compound; symmetry; lab value; method; remark; enthalpy of formation [eV/atom]
Eu2GeAs2; Cmc21; -; MACE-MPA-0 (machine-learned potential); -; -0.88
monoclinic SmNbO4; -; -; SevenNet-l3i5+D3(BJ) (machine-learned potential); -; -3.12
Hf2Ni2Ga; P4/mbm, No. 127; -; r²SCAN; -; -0.57
HfZrPtSe6; Cm; -; rVV10; -; -0.94
PbSbO2I; Cmcm; -; revTPSS; doubtful: it includes the strain energy of another functional's geometry; -1.22
In2CuAu3Sn3; P3m1; -; N12; doubtful: it includes the strain energy of another functional's geometry; -0.09
Li2SiO3; Cmc2_1, No. 36; formation enthalpy = -1648.1 kJ/mol (298 K); SevenNet-l3i5 (machine-learned potential); -; -2.54
In2SnMoO8; Cmmm, No. 65; -; SCAN+rVV10; doubtful: it includes the strain energy of another functional's geometry; -1.94
Ta2Pd3; I4/mmm, No. 139; -; HSE; doubtful: it includes the strain energy of another functional's geometry; -0.39
Zn5S3Se2; Imm2, No. 44; -; HSE; doubtful: it includes the strain energy of another functional's geometry; -0.90
MgZr4Rh5; P4/mmm; -; r²SCAN+rVV10; -; -0.79
Zn2CdHgAs8; C222, No. 21; -; SOGGA; -; 0.00